r²SCAN predicts that ScTiV2Ge2 [P4mm] has a magnetization M of 0.00 μB/atom.
r²SCAN gives Ta2Pd [P4/nmm] a theoretical density of 15.33 g cm⁻³, a decomposition energy ΔE_d (compound minus competing phases) of -18 meV/atom, an E_coh of 6.94 eV atom⁻¹ and a N(E_F) of 0.80 per eV per atom.
PBE predicts that BaPd5 [P6/mmm] has a theoretical density of 9.35 g cm⁻³, a decomposition energy ΔE_d (compound minus competing phases) of -44 meV/atom, an E_coh of 3.76 eV atom⁻¹ and a N(E_F) of 1.00 per eV per atom. In the lab, it shows a density of 9.66 g/cm³ (CaCu5 type, X-ray density, X-ray powder diffraction).
RPBE predicts that a (100)-oriented surface of rock-salt ZrC [Fm-3m] has a RPBE activation energy for H2 dissociation from the gas phase of 0.74 eV, a DFT-RPBE transition state energy for dissociative chemisorption of H2 of 0.74 eV and a DFT-RPBE energy of side-by-side H2 dissociation products of 0.59 eV.